pristine Pt(111), one impact of a neutral 6.8 eV Xe atom, 45° off-normal incidence, aimed along a line 0.92 Å from one top-layer Pt atom and 1.05 Å from another, substrate temperature 0 K; r2SCAN molecular dynamics (remark: not checked against measurements; one trajectory, not a mean); final number of broken substrate bonds: 0.00